DFT results

Compound & Symmetry & System & Theory & Remark & Result & measured \\
\hline
ordered Cd0.75Zn0.25S & P3m1, trigonal & - & Stillinger-Weber (force field) & - & average volume per atom 23.4 Å³ per atom & - \\
BaMg2As2 & C2/m, monoclinic & - & DFT (r2SCAN) & - & G_H 36.88 GPa; Hill Young's modulus E_H 88.75 GPa; Poisson's ratio (Voigt–Reuss–Hill average) 0.203; polycrystalline P-wave velocity 4.893 km s⁻¹; transverse sound velocity v_t of the polycrystalline aggregate 2.986 km s⁻¹; Debye temperature from elastic constants 327.4 K & - \\
Zr2CO & R-3m, rhombohedral & at 4 GPa & hybrid DFT (HSE06) & - & average volume per atom 12.3 Å³ per atom & - \\
ZrTi2Ru3 & P4/mmm, tetragonal & - & optB88-vdW & - & D(E) averaged from about 0.2 eV below to about 0.2 eV above E_F 0.302 states/eV per atom & - \\
In5As4Sb & I-4m2 & - & SOGGA & - & average volume per atom 29.1 Å³ per atom & - \\
HfPd2Al & P4/mmm, tetragonal & - & hybrid DFT (HSE06) & doubtful: it includes the strain energy of another functional's geometry & enthalpy of formation -0.87 eV per atom & - \\
Mg2AuNi & P4/mmm, tetragonal & - & WC & - & D(E) averaged from about 0.2 eV below to about 0.2 eV above E_F 0.454 states/eV per atom; average electron speed at the Fermi level 7.055 10⁵ m/s & - \\
Cs2Al2P2S & C2/m & - & EV93 & - & harmonic mean of the directional hole effective masses 0.750 m0 & - \\
Ta2NbRu6Pt3 & C2/m, monoclinic & at 2 GPa & DFT-PBEsol & - & average volume per atom 14.4 Å³ per atom & - \\
Ti2CuPd5 & I4/mmm, tetragonal & -3.6% biaxial strain in the (001) plane, other dimensions held & EAM (force field) & without LO-TO splitting & ω_max(Γ) 315 cm⁻¹ & - \\
K4OBrI & I4mm, tetragonal & - & MACE-MPA-0 (machine-learned potential) & - & lowest optical phonon frequency at Γ (imaginary shown as negative) 44.96 cm⁻¹ & - \\
Mg2Hf2Zr & I4/mmm, tetragonal & - & PET-OMAD-S (machine-learned potential) & - & lowest optical phonon frequency at Γ (imaginary shown as negative) 68.68 cm⁻¹ & - \\
CsIrO2 & P-3m1 & - & AK13 & - & average electron effective mass 0.67 m0 & - \\
FrRbKH3 & C2/m & - & DFT (r2SCAN) & - & average ε_∞ 2.857; zero-frequency electronic refractive index (directional average) 1.690 & - \\
Sc2Te & I4/mmm, tetragonal & +3% biaxial strain in the (001) plane, other dimensions held & PET-OMat-S (machine-learned potential) & - & lowest optical phonon frequency at Γ (imaginary shown as negative) 75.05 cm⁻¹ & - \\
CuMn2InTe4 & I-42m, tetragonal & - & DFT-PBEsol & - & lowest optical phonon frequency at Γ (imaginary shown as negative) 46.27 cm⁻¹ & - \\
Al3PAs2 & P3m1 & - & rSCAN & - & harmonic mean of the directional hole effective masses 0.301 m0 & - \\
LiCu3 & Pm-3m, cubic & - & DFT (r2SCAN) & - & unit-cell parameter a 3.586 Å; volumetric mass density 7.114 g cm⁻³; mean nearest-neighbour distance 2.536 Å; mean Cu–neighbor distance (12 nearest neighbors) 2.536 Å & - \\
Ag2Al2STeSe2 & C2, monoclinic & -0.5% biaxial strain in the (001) plane & B1WC & - & calculated band gap 2.24 eV & - \\
Al4InP4Sb & I-4, tetragonal & - & DFT-PBEsol & - & static ε_r 12.0 & - \\
LaAsO4 & I41/a & - & DD-RSH-CAM & - & calculated minimum direct energy gap 8.130 eV & - \\
AlBP2 & Pmn2_1, orthorhombic & +1.6% uniaxial strain along [001] & DFT-PBEsol & - & average volume per atom 15.7 Å³ per atom & - \\
CaAuB & P-6m2 & - & DFT (LDA) & doubtful & average electron speed at the Fermi level 5.595 10⁵ m/s & - \\
BaMg2Au2 & I4/mmm, tetragonal & - & DFT (r2SCAN) & - & D(E) averaged from about 0.2 eV below to about 0.2 eV above E_F 0.441 states/eV per atom & - \\
BaSr2O3 & Immm & - & DFT-PBEsol & doubtful & harmonic mean of the directional hole effective masses 2.155 m0 & - \\
AgSO4 & P-1 & +1.5% biaxial strain in the (010) plane & hybrid DFT (HSE06) & doubtful & calculated minimum direct energy gap 1.362 eV & - \\
AgZnHgI5 & P1 & - & MACE-MPA-0+D3(BJ) (machine-learned potential) & - & bulk modulus B_0 10 GPa & - \\
Li12Bi3Sb & Pm-3m, cubic & - & TASK & - & average electron effective mass 0.32 m0 & - \\
La3YS6 & P3m1, trigonal & - & PET-OMAD-S+D3(BJ) (machine-learned potential) & - & average volume per atom 24.1 Å³ per atom & - \\
NbO (niobium monoxide) & Pm-3m, cubic & +0.5% uniaxial strain along [111] & DFT (r2SCAN) & - & unit-cell parameter a 4.221 Å; volumetric mass density 7.214 g cm⁻³; mean nearest-neighbour distance 2.110 Å; minimum first-shell distance around O 2.110 Å; longest O bond length in the first coordination shell 2.110 Å; mean lateral strain ε_lat -0.148 % & unstrained NbO (Pm-3m): density = 7.3 g/cm³ (X-ray); unstrained NbO (cubic, Pm-3m): a = 4.211 Å \\
LiLu2RuO6 & P21/c & -2.4% uniaxial strain along [010] & DFT-PBEsol & doubtful: the gap is so narrow that the bands may be crossed or inverted & calculated band gap 0.07 eV & - \\
Sr2FeCuO6 & R-3, rhombohedral & on the lattice of Sr2FeAuO6 & MVS & - & magnetization M 0.50 μB/atom & - \\